Calculated properties

ωB97M-V//ωB97X-D3(BJ) run on gas-phase elimination of atomic hydrogen from GeHF⁺ yielding GeF⁺ (remark: not checked against measurements) finished: energy of dissociation at 0 K = 0.49 eV